Calculated properties

According to RPBE, Cl at the (11-24)[1-100] symmetric tilt boundary in hexagonal close-packed Ru (solute coverage 1.55 atoms/nm²) (remark: the same calculation in r2SCAN missed its lab check) has a segregation energy from its most stable site in bulk Ru (negative if bound) (most stable site) of -1.71 eV.